Calculated properties

Within r2SCAN, an added Ge atom in NbSi2 (space group P6222) (having taken the site of one Si, which it pushed off) is found to have a magnetic moment of Ge of 0 μB, a relaxation volume of 19.8 Å³, a shortest Ge-Si distance of 2.48 Å and a shortest Ge-Nb distance of 2.61 Å.